Mn at the Σ3 (112)[1-10] symmetric tilt grain boundary in fcc Cu, one solute atom per 0.63 nm²
functional: RPBE
remark: the same calculation in r2SCAN missed its lab check
energy change on moving the solute from a substitutional site in bulk Cu to the most stable segregation site: -0.09 eV